First-principles data

Crystal & System & Method & Shortest Ni-Ni distance within the cluster [Å] & Shortest distance to a surface O atom [Å] & Net Bader charge on the cluster [e] & Net Hirshfeld spin moment on the cluster [μB] & Adhesion energy against the free cluster frozen in this shape (positive if bound) [eV] \\
\hline
Ni6 adsorbed on clean wurtzite ZnO(10-10) & lowest-energy 3D or upright configuration & r2SCAN+rVV10 & 2.23 & 1.86 & 0.87 & 5.5 & 8.23 \\